Calculated properties

HSE06 run on orthorhombic AlMgBO₄ [Pnma] finished: clamped-ion dielectric permittivity ε(∞) = 2.78, lowest zone-centre optical mode frequency = 134 cm-1, highest Γ-point phonon frequency including LO–TO splitting = 1237 cm-1
HSE06 run on Li4(CN2)F2 [Pmna] finished: clamped-ion dielectric permittivity ε(∞) = 2.29, lowest zone-centre optical mode frequency = 131 cm-1, highest Γ-point phonon frequency including LO–TO splitting = 2121 cm-1
r2SCAN run on K3Lu(AsO4)2 [P-3m1] finished: clamped-ion dielectric permittivity ε(∞) = 2.84, lowest zone-centre optical mode frequency = 34 cm-1, highest Γ-point phonon frequency including LO–TO splitting = 968 cm-1
r2SCAN run on thorium brannerite (Ti₂ThO₆) finished: clamped-ion dielectric permittivity ε(∞) = 5.06
r2SCAN run on Cu2ZnCl4 [I-42m] finished: clamped-ion dielectric permittivity ε(∞) = 3.73
r2SCAN run on oxyapatite (Ca₁₀O₂₅P₆) finished: clamped-ion dielectric permittivity ε(∞) = 2.80, min. optical phonon freq. = -61 cm-1, highest Γ-point phonon frequency including LO–TO splitting = 1137 cm-1
r2SCAN run on tetragonal LiKSe [P4/nmm] finished: clamped-ion dielectric permittivity ε(∞) = 3.72
r2SCAN run on tetragonal AcKO₂ [I4₁/amd] finished: clamped-ion dielectric permittivity ε(∞) = 3.50, min. optical phonon freq. = 34 cm-1, highest Γ-point phonon frequency including LO–TO splitting = 462 cm-1, frequency ω for in-phase motion of potassium and its periodic copies = 166 cm-1
HSE06 run on rhombohedral Si₂O₃ [R3̄c] finished: clamped-ion dielectric permittivity ε(∞) = 2.56, lowest zone-centre optical mode frequency = 41 cm-1, highest Γ-point phonon frequency including LO–TO splitting = 1225 cm-1
r2SCAN run on monoclinic ZrLi₂F₆ [C2/c] finished: clamped-ion dielectric permittivity ε(∞) = 2.31, min. optical phonon freq. = 92 cm-1, highest Γ-point phonon frequency including LO–TO splitting = 639 cm-1, inverse effective dielectric constant (1/ε∞ − 1/ε_0) = 0.319
r2SCAN run on monoclinic Na₂Sm₃O₁₀B₃ [Cm] finished: clamped-ion dielectric permittivity ε(∞) = 3.11, lowest zone-centre optical mode frequency = -56 cm-1, highest Γ-point phonon frequency including LO–TO splitting = 1447 cm-1
r2SCAN run on orthorhombic perovskite TaNaO₃ [Pnma] finished: clamped-ion dielectric permittivity ε(∞) = 4.75, lowest zone-centre optical mode frequency = 56 cm-1, highest Γ-point phonon frequency including LO–TO splitting = 948 cm-1, mean polar phonon frequency = 73 cm-1
r2SCAN run on monoclinic Ca₅P₈ [C2/m] finished: clamped-ion dielectric permittivity ε(∞) = 8.42
r2SCAN run on monoclinic ZrMgAc₂O₆ [P2₁/c] finished: clamped-ion dielectric permittivity ε(∞) = 4.27, lowest zone-centre optical mode frequency = 66 cm-1, highest Γ-point phonon frequency including LO–TO splitting = 689 cm-1, mean polar phonon frequency = 159 cm-1
r2SCAN run on Ruddlesden-Popper SrLa2Al2O7 [I4/mmm] finished: clamped-ion dielectric permittivity ε(∞) = 4.06, min. optical phonon freq. = 96 cm-1, highest Γ-point phonon frequency including LO–TO splitting = 807 cm-1
r2SCAN run on alpha-MgSO₄ finished: clamped-ion dielectric permittivity ε(∞) = 2.52